When Y3NiAlS7 (P63) (spins alternating (0001) planes) is calculated with DFT-PBEsol (remark: doubtful: it includes the strain energy of another functional's geometry), the energy relative to the ferromagnetic start is -68.36 meV per Ni atom.

We ran DFT (LDA) on orthorhombic NaNiO2 (Cmcm) (AFM stacking of FM (110) layers) (remark: doubtful: it includes the strain energy of another functional's geometry) and found that its energy relative to the ferromagnetic start is 19.54 meV per Ni atom.

We ran WC on PdNi2 (I4/mmm) (spins alternating (100) planes) (remark: doubtful: it includes the strain energy of another functional's geometry) and found that its energy relative to the ferromagnetic start is 58.79 meV per Ni atom.

We ran DFT-PBEsol on monoclinic Pt3Ni4 (C2/m) (AFM stacking of FM (010) layers) (remark: doubtful: it includes the strain energy of another functional's geometry) and found that its energy relative to the ferromagnetic start is 41.16 meV per Ni atom.

We ran DFT-PBE on trirutile-type NiTa2O6 (AFM stacking of FM (001) layers) (remark: doubtful: it includes the strain energy of another functional's geometry) and found that its energy relative to the ferromagnetic start is 2.58 meV per Ni atom.

When PdNi3 (R-3m) (no spin) is calculated with LAK (remark: doubtful: it includes the strain energy of another functional's geometry), the energy relative to the ferromagnetic start is 280.9 meV per Ni atom.

We ran DFT-r2SCAN on fcc Ni (spin polarisation off) (remark: doubtful: it includes the strain energy of another functional's geometry) and found that its energy relative to the ferromagnetic start is 112.6 meV per Ni atom.

When rhombohedral Pd4Ni3 (R-3m) (spin polarisation off) is calculated with DFT-r2SCAN (remark: doubtful: it includes the strain energy of another functional's geometry), the energy relative to the ferromagnetic start is 252.9 meV per Ni atom.